LDA predicts that SrBaCdPbTe4 (P-1) (remark: doubtful: it includes the strain energy of another functional's geometry) has a mixing enthalpy with respect to P2/m SrBa2PbTe4 and P2/m SrCd2PbTe4 of 65.42 meV atom⁻¹.